| crystal | space group | functional | work function [eV] |
|---|---|---|---|
| orthorhombic WFeB(103) surface | Pnma, orthorhombic | r²SCAN | 4.5 |